Calculated properties

| crystal | system | functional | remark | result |
|---|---|---|---|---|
| thermal MoSi<sub>2</sub> ALD (MoI<sub>4</sub> → Si<sub>2</sub>H<sub>6</sub>) on the Si-terminated (10-11) face of hexagonal-phase MoSi<sub>2</sub> | doses: 10 Pa for 2 s then 100 Pa for 10 s, with 5 s purges | a mean-field microkinetic model on optB88-vdW//rev-vdW-DF2 (worse than guessing on published processes) | this model missed its lab check; growth from the precursor alone may be false; saturation is unsure, as dense layers rebuild the surface; unlimited, CVD-like growth from an endless supply of gas, with solid MoI2 favoured; the amount may depend on the film's assumed reach | net Mo growth per cycle (200 °C) 20 atoms/nm²; net Si growth per cycle (200 °C) 41 atoms/nm² |
| thermal atomic layer deposition of Mo on Mo(321) from Mo(CO)₆ and NH₃, with Mo(CO)₆ dosed first | doses: 10 Pa for 2 s then 100 Pa for 10 s, with 5 s purges | a mean-field microkinetic model on RPBE//rev-vdW-DF2 (worse than guessing on published processes) | this model missed its lab check; every site acts as a step edge in the model; the model has no sink for the precursor's carbon, so any that stays limits growth; saturation is unsure, as dense layers rebuild the surface; self-limited growth, with solid Mo2C favoured; the precursor alone deposits more if its residues can form a compound; not yet steady; growth that counts as self-limited may still rise with the dose | net Mo growth per cycle (200 °C) 7.8 atoms/nm² |